{"formula": "am-InGaZnO4", "case": "metal with a share of the trapped electrons at an O vacancy holding one H (charge -1; with two electrons trapped on metals)", "xc": "HSE06 ΔSCF on r2SCAN geometries", "remark": "not checked against measurements; a learned potential made the glass; some sites may ionize in a larger cell; some sites aren't minima in HSE06; some sites include a lasting rearrangement of the glass; most sites are probably less stable than at charge +1", "1σ spread of the Ga 2p core-level binding-energy shift over 25 sites where that atom is Ga [eV]": 0.31, "1σ spread of the In 3d core-level binding-energy shift over 36 sites where that atom is In [eV]": 0.35}
{"formula": "a-Ga-Zn-O (cation ratio Ga:Zn = 2:1)", "case": "nearest metal to an H on metal at an O vacancy holding one H (charge -1; with two electrons trapped on metals)", "xc": "LAK ΔSCF on r2SCAN geometries", "remark": "not checked against measurements; a learned potential made the glass; most sites are probably less stable than at charge +1", "1σ spread of the Ga 2p core-level binding-energy shift over 4 sites where that atom is Ga [eV]": 0.42}
{"formula": "a-In-Ga-O (cation ratio In:Ga = 1:2)", "case": "nearest metal to an H on metal at interstitial H (charge -1)", "xc": "LAK ΔSCF on r2SCAN geometries", "remark": "not checked against measurements; a learned potential made the glass; some sites include a lasting rearrangement of the glass; most sites probably have a lower form", "1σ spread of the Ga 2p core-level binding-energy shift over 4 sites where that atom is Ga [eV]": 0.29, "1σ spread of the In 3d core-level binding-energy shift over 4 sites where that atom is In [eV]": 0.46}
{"formula": "a-Ga-Zn-O (cation ratio Ga:Zn = 1:1)", "case": "metal atom (of those within 4 Å) whose 1s level changes most at interstitial H (charge +1)", "xc": "LAK ΔSCF on r2SCAN geometries", "remark": "not checked against measurements; a learned potential made the glass; some sites include a lasting rearrangement of the glass", "1σ spread of the Ga 2p core-level binding-energy shift over 5 sites where that atom is Ga [eV]": 0.25}